DFT-PBEsol run on Ag6AlSb (space group Pmm2) (remark: doubtful: it includes the strain energy of another functional's geometry) finished: formation energy = -0.01 eV per atom
DFT-HSE06 run on LiGaBr₄, two-dimensional (2D) nanosheet finished: ionization potential = 7.87 eV
DFT-PBE run on 4H-SiC (space group P63mc), +2% biaxial strain in the (0001) plane, other dimensions held finished: static dielectric constant = 10.7 [experiment: SiC (4H, P63mc): static permittivity 10 (298 K, undoped)]
PET-MAD-S 1.6 (machine-learned potential) run on ordered Ge₀.₁₂₅Si₀.₈₇₅ (space group #8), under 0.5 GPa pressure finished: volume = 20.3 Å³ per atom